At the DD-RSH-CAM level, vanadium at the Si position in orthorhombic silicon carbodiimide nitride [Aea2] shows a nearest-neighbour V–N distance, charge state +1 of 1.75 angstrom, a distance of the V atom from the lattice site, charge +1 of 0.02 angstrom, a nearest-neighbour V–N distance, charge state 0 of 1.82 angstrom, a distance of the V atom from the lattice site, charge 0 of 0.09 angstrom, a nearest-neighbour V–N distance, charge state -1 of 1.91 angstrom and a distance of the V atom from the lattice site, charge -1 of 0.19 angstrom.